## gas-phase protolysis Sc(acac)3 + HCl → Sc(acac)2Cl + Hacac, Hacac: acetylacetone (enol), acac: acetylacetonate
ωB97X-D3(BJ) results
new Sc–Cl bond length in the first product: 2.32 Å
Mayer bond order of the new Sc-Cl bond in the first product: 0.95
Hirshfeld charge of Sc in the first product: 0.55 e
r(H–O) for the bond formed in the second product: 1.01 Å
MBO(H–O) for the new bond in the second product: 0.86

## reactant complex of the gas-phase insertion ScCp2Cl + SiCl2 → Sc(SiCl3)Cp2, singlet state
ωB97X-D3(BJ) results
length of the Sc–Cl bond that is cleaved in the reaction: 2.58 Å
scandium-chlorine bond order from Mayer analysis for the bond that the reaction breaks: 0.51
r_Sc–Si (bond formed during the reaction): 3.57 Å
Sc-Si MBO (bond formed on reaction): 0.02
r_Si–Cl (bond formed during the reaction): 2.28 Å
Si-Cl MBO (bond formed on reaction): 0.72